Computed values

At the r²SCAN+rVV10 level, the reaction [C2H4S2]H* + HfCl4 → [C2H4S2]HfCl3* + HCl at a full inhibitor layer of 1,2-ethanedithiol (bound by ethanedithiol + OH* → C2H5S2* + H2O; 3.3 per nm²), less one molecule per cell, on amorphous HfO2 with 6.7 OH per nm² (1.19 nm² cell) (remark: one patch of a glass that a learned potential made) shows a reacting H-Cl distance at the transition state of 1.34 Å, a reacting Hf-S distance at the transition state of 2.56 Å, a reacting S-H distance at the transition state of 2.06 Å and a reacting Hf-Cl distance at the transition state of 3.33 Å.
At the transition-state theory on r²SCAN+rVV10 level, the reaction GaCl3 → GaCl2* + Cl* at a full inhibitor layer of butanethiol (bound by BuSH → C4H9S* + ½ H2; 5.6 per nm²) on clean TiN(100) surface (1.78 nm² supercell, gas pressure 10 Pa) (remark: not checked against measurements; from a constrained structure, not a true saddle; other bonds change too; the inhibitors move aside, over an unknown barrier; the product can fall back, so it assumes a further step that takes 1 s; the reference layer relaxed to a lower form; the top may be a constrained point on the way into the layer; with estimated vibrations) shows a lg(r_net / s⁻¹) per site, competing pathways excluded, T = 150 °C of -19.4, a lg(r_net / s⁻¹) per site, competing pathways excluded, T = 250 °C of -18.1 and a lg(r_net / s⁻¹) per site, competing pathways excluded, T = 350 °C of -17.2.